DFT results

Crystal	Case	Method	Remark	Result
β polymorph of Ga2O3 (C2/m) with 9.5×10²⁰ antimony atoms per cm³ in place of 2.5% of its gallium atoms	periodic supercell, dopant charge state q = 0, site next to 6 O, undoped r2SCAN cell parameters, site point group m, SOC not included	LAK on r2SCAN geometries	not checked against measurements	relative conduction band velocity at E_F assuming one electron per dopant (doped over undoped, with the dopant-array band-folding correction) 0.93; unfolded conduction-band spectral weight at the Fermi level expected for one electron per dopant 84 %; Sb contribution to the conduction band at the energy reached by filling it with one electron per dopant 2.9 %; projected weight of the undoped conduction band on the atom to be replaced, at the level one electron per dopant would reach 1.3 %
P63mc ZnO containing 1.2×10²¹ cm⁻³ of Br_O substitutional defects (2.78% of O sites)	neutral dopants in a periodic supercell, undoped r2SCAN lattice parameters, without SOC	LAK on r2SCAN geometries	not checked against measurements	band velocity at the Fermi surface normalized to the undoped band's (corrected for the dopant array's band folding) 1; fraction of spectral weight remaining in the unfolded band at the Fermi surface (FS) 96 %; Br contribution to the band at the Fermi level 1.1 %; projected weight of the undoped band on the atom to be replaced, at the Fermi surface 1.5 %
Mg-doped InAs (F-43m, 6.6×10²⁰ cm⁻³, 3.7% of In sites substituted)	ordered neutral dopants, r2SCAN+rVV10 lattice parameters of the pristine host, spin-orbit coupling neglected	LAK on r2SCAN geometries	not checked against measurements	band velocity at the Fermi surface normalized to the undoped band's (corrected for the dopant array's band folding) 0.96; fraction of spectral weight remaining in the unfolded band at the Fermi surface (FS) 99 %; Mg contribution to the band at the Fermi level 0.4 %; projected weight of the undoped band on the atom to be replaced, at the Fermi surface 1.0 %